DFT results

[r2SCAN meta-GGA] Au2NbTa2 (I4/mmm, tetragonal): N(EF) including spin-orbit coupling = 0.66 per eV per atom